First-principles data

PET-OMat-S (machine-learned potential) run on Ti2IrNi3 [R-3m] finished: bulk modulus = 206 GPa
DFT-PBEsol run on V3NbY4Si4 [I-42m], with the lattice vectors of Sc4NbV3Si4 (remark: doubtful: two programs disagree under PBEsol) finished: magnetization M = 0.12 Bohr magnetons per atom
DFT-PBEsol run on AlRu4Mo3 [Cmmm], with the lattice vectors of Ta3Ru4Al finished: DOS within ~0.2 eV of E_F = 1.032 states/eV per atom
DFT-r2SCAN run on GaIn2NaI4 [P2/m], uniaxial strain ∥ [001]: +0.75% finished: cell length a = 8.190 Å, lattice parameter b = 4.726 Å, unit-cell parameter c = 8.457 Å, mass density = 4.451 g/cm3, ⟨d_NN⟩ = 3.327 Å, minimum first-shell distance around In = 3.463 Å
HISS run on Ti2Hf2O [P-3m1] finished: calculated band gap = 0.00 eV
DFT-r2SCAN run on CdBe4Te5 [I-4m2] finished: θ_D from elastic constants = 281.9 K
DFT-PBEsol run on ε-SnCu3 [Pmmn], strained +3% in shear between [010] and [100] (remark: without LO-TO splitting) finished: highest-frequency Γ mode without LO–TO splitting = 226 cm⁻¹
DFT-HSE06 run on InYO2 [P63/mmc] finished: calculated band gap = 0.00 eV